Computed values

[PBE0-D3(BJ)//ωB97X-D3(BJ)] reaction FeF₂(CO)₃(g) → FeF₂(CO)₂(g) + CO(g) (remark: not checked against measurements): BDE(0 K) = 0.23 eV
[PBEsol (partly with r²SCAN force constants) + T-matrix and Boltzmann transport] ZB indium monophosphide, Cu at an interstitial site (Cuᵢ), charge +1, no free-carrier scattering (remark: the same calculation in r2SCAN missed its lab check on dopants that give free carriers; the defect's scattering is probably a little low; rough, as an atom is too loosely held to be harmonic): defect concentration nd that lowers κL by 10% at 300 K = 3.9e+18 per cm³, defect concentration nd that lowers κL by 50% at 300 K = 5.9e+19 per cm³
[PBEsol] polar orthorhombic (Pca21) HfO2 with Ti on 6.25% of the cation sites, (001) film at -2% biaxial strain, one quasi-random Hf30Ti2O64 cell, uniform polarization reversal with the polar and spacer layers swapping roles (remark: not checked against measurements): polarization reversal barrier = 83.5 meV per formula unit, energy of the switched state relative to the initial state, with the dopant sites unchanged = 0.0 meV per formula unit, c-axis spontaneous polarization, half the polarization change on switching = 61.6 μC/cm²
[HSE06 + Boltzmann transport with a constant mean free path] HfNi2Si2 (I4/mmm), r2SCAN structure (remark: the same calculation in r2SCAN missed its lab check): low-field ordinary Hall constant at 295 K for a field applied along the a direction (positive if hole-like) = 1.10 ×10⁻¹⁰ m³/C, low-field ordinary Hall coefficient RH at 295 K for B ∥ c = -0.105 ×10⁻¹⁰ m³/C, 295 K ordinary Hall coeff. (low field, avg. over directions, − for electrons, + for holes) = 0.698 ×10⁻¹⁰ m³/C